{"formula": "In2NSb", "sg": "R3m", "xc": "DFT-LDA", "density of states within about 0.2 eV of the Fermi level [states/eV per atom]": 0.328, "mean Fermi velocity [10⁵ m/s]": 4.701}
{"formula": "bromoform (CHBr3)", "sg": "P63", "case": "at 4 GPa", "xc": "PBE0", "calculated smallest direct gap [eV]": 5.570}
{"formula": "Zr6ZnBi2", "sg": "P-62m", "xc": "SevenNet-0 (machine-learned potential)", "energy of formation [eV per atom]": -0.30}
{"formula": "TiV4Cr", "sg": "F-43m", "xc": "PET-OMat-S (machine-learned potential)", "lowest optical phonon at the zone centre (negative if imaginary) [cm⁻¹]": 157.1}